First-principles data

We ran DFT-HSE06 on interstitial Ag in amorphous HfAl2O5 (remark: this method missed its lab check; a learned potential made the glass; often inside a band) and found that its std. dev. over sites, vertical level vs. VBM, +2 → +3 is 0.16 eV and its std. dev. over sites, vertical level vs. VBM, +1 → +2 is 0.19 eV.
We ran DFT-HSE06 on a substitutional germanium impurity at the tantalum site (GeTa) in amorphous Ta–O (28.6 at.% Ta and 71.4 at.% O) (remark: this method missed its lab check; a learned potential made the glass; often inside a band) and found that its std. dev. over sites, vertical level vs. VBM, -2 → -3 is 0.26 eV.
When an oxygen self-interstitial (O<sub>i</sub>) in amorphous Al–Mg–O (28.6 at.% Al, 14.3 at.% Mg and 57.1 at.% O) is calculated with DFT-HSE06 (remark: this method missed its lab check; a learned potential made the glass), the std. dev. over sites, vertical level vs. VBM, +1 → 0 is 0.45 eV and the std. dev. over sites, vertical level vs. VBM, -1 → -2 is 0.22 eV.
When a substitutional arsenic impurity at the yttrium site (AsY) in amorphous Y–O (40 at.% Y and 60 at.% O) is calculated with DFT-HSE06 (remark: this method missed its lab check; a learned potential made the glass), the std. dev. over sites, vertical level vs. VBM, +1 → +2 is 0.53 eV, the std. dev. over sites, vertical level vs. VBM, +1 → 0 is 0.56 eV and the std. dev. over sites, vertical level vs. VBM, -1 → 0 is 0.24 eV.